Calculated properties

tetragonal (P42/nmc) HfO2 with Ce on 3.12% of the cation sites, stress-free, one quasi-random Hf31CeO64 cell; DFT (PBEsol) (remark: the same calculation in r2SCAN+rVV10 missed its lab check); ΔE vs. Pca2_1 67.3 meV per formula unit
antipolar Pbca polymorph of Hf₀.₅Zr₀.₅O₂ co-substituted with yttrium (12.5% of metal sites) and titanium (6.25% of metal sites) and compensated by oxygen vacancies (3.12% of oxygen sites), zero external stress, random alloy modelled by one Hf₁₃Zr₁₃Y₄Ti₂O₆₂ SQS; HSE06 on r²SCAN+rVV10 geometries (remark: not checked against measurements); ΔE vs. Pca2_1 -6.9 meV per formula unit
tetragonal (P42/nmc) Hf0.5Zr0.5O2 with La on 6.25% of the cation sites, Sc on 6.25% of the cation sites and compensating vacancies on 3.12% of the O sites, stress-free, one quasi-random Hf14Zr14La2Sc2O62 cell; r²SCAN+rVV10 (remark: this method missed its lab check; the polar phase is strongly distorted); ΔE vs. Pca2_1 -1.3 meV per formula unit
P42/nmc tetragonal ZrO₂, Sm on 12.5% of cation sites, compensating O vacancies on 3.12% of O sites, zero external stress, random alloy modelled by one Zr₂₈Sm₄O₆₂ SQS; DFT (r2SCAN) (remark: the same calculation in r2SCAN+rVV10 missed its lab check; a more distorted form of the stress-free polar phase is lower); ΔE vs. Pca2_1 -46.8 meV per formula unit
tetragonal (P42/nmc) Hf0.5Zr0.5O2 with Ge on 3.12% of the cation sites and uncompensated vacancies on 3.12% of the O sites, stress-free, one quasi-random Zr16Hf15GeO62 cell; DFT (r2SCAN) (remark: the same calculation in r2SCAN+rVV10 missed its lab check); ΔE vs. Pca2_1 28.2 meV per formula unit
Ta-doped m-ZrO₂ (space group P21/c), 12.5% Ta and 3.12% charge-compensating vacancies on the cation sites, zero external stress, random alloy modelled by one Zr₂₇Ta₄O₆₄ SQS; DFT (PBEsol) (remark: not checked against measurements); ΔE vs. Pca2_1 -53.6 meV per formula unit
monoclinic Hf₀.₅Zr₀.₅O₂, space group P21/c, with Sc on 3.12% and Ta on 3.12% of cation sites, zero external stress, random alloy modelled by one Hf₁₅Zr₁₅ScTaO₆₄ SQS; DFT-LDA (remark: not checked against measurements); ΔE vs. Pca2_1 -44.9 meV per formula unit
antipolar orthorhombic (Pbca) Hf0.5Zr0.5O2 with Al on 12.5% of the cation sites and F on 6.25% of the anion sites, stress-free, one quasi-random Hf14Zr14Al4O60F4 cell; DFT (PBEsol) (remark: not checked against measurements; a more distorted form of the stress-free polar phase is lower); ΔE vs. Pca2_1 11.4 meV per formula unit
non-polar orthorhombic (Pbcn) HfO2 with Si on 6.25% of the cation sites, with the dopants filling adjacent cation planes in turn, normal to the polar phase's b axis, relaxed lattice, Hf₃₀Si₂O₆₄ simulation cell; DFT-LDA (remark: not checked against measurements); ΔE vs. Pca2_1 75.6 meV per formula unit
HfO₂ + 12.5 at.% In + 12.5 at.% Nb (cation basis), orthorhombic Pbca, antipolar, zero external stress, random alloy modelled by one Hf₂₄In₄Nb₄O₆₄ SQS; DFT (PBEsol) (remark: not checked against measurements); ΔE vs. Pca2_1 -13.1 meV per formula unit
ZrO₂ + 3.12 at.% Sc + 3.12 at.% Ta (cation basis), orthorhombic Pbca, antipolar, zero external stress, random alloy modelled by one Zr₃₀ScTaO₆₄ SQS; DFT (PBEsol) (remark: not checked against measurements); ΔE vs. Pca2_1 -11.4 meV per formula unit
P42/nmc tetragonal ZrO₂, Al on 6.25% of cation sites, compensating O vacancies on 1.56% of O sites, zero external stress, random alloy modelled by one Zr₃₀Al₂O₆₃ SQS; DFT-LDA (remark: the same calculation in r2SCAN+rVV10 missed its lab check); ΔE vs. Pca2_1 -14.0 meV per formula unit
HfO₂ in the tetragonal P42/nmc phase with 12.5% lutetium and 12.5% niobium substitution on the cation sublattice, zero external stress, random alloy modelled by one Hf₂₄Lu₄Nb₄O₆₄ SQS; HSE06 on r²SCAN+rVV10 geometries (remark: the same calculation in r2SCAN+rVV10 missed its lab check); ΔE vs. Pca2_1 16.8 meV per formula unit
antipolar orthorhombic (Pbca) HfO₂ doped with 12.5 cat.% Nd, charge-compensated by oxygen vacancies on 3.12% of the O sites, zero external stress, random alloy modelled by one Hf₂₈Nd₄O₆₂ SQS; r²SCAN+rVV10 (remark: not checked against measurements; the polar phase is strongly distorted); ΔE vs. Pca2_1 -5.7 meV per formula unit
non-polar orthorhombic (Pbcn) HfO2 with Sc on 6.25% of the cation sites, compensating vacancies on 1.56% of the O sites and uncompensated vacancies on 3.12% of the O sites, stress-free, one quasi-random Hf30Sc2O61 cell; r²SCAN+rVV10 (remark: not checked against measurements); ΔE vs. Pca2_1 96.2 meV per formula unit
monoclinic ZrO₂, space group P21/c, with Sc on 3.12% and Nb on 3.12% of cation sites, zero external stress, random alloy modelled by one Zr₃₀ScNbO₆₄ SQS; DFT-LDA (remark: not checked against measurements); ΔE vs. Pca2_1 -40.5 meV per formula unit